DFT results

[PBEsol energies in the five-frequency model] Sb in the Rh matrix at −1.5 GPa and a temperature of 770 °C (remark: positive pressure is hydrostatic tension): activation energy of diffusion of the solute = 3.76 eV
[PBEsol energies in the five-frequency model] Tl in the Cu matrix at +0.5 GPa and a temperature of 237 °C (remark: positive pressure is hydrostatic tension): activation energy of diffusion of the solute = 1.75 eV
[PBEsol energies in the five-frequency model] Au in the Cu matrix at −1.5 GPa and a temperature of 410 °C (remark: positive pressure is hydrostatic tension): activation energy of diffusion of the solute = 2.06 eV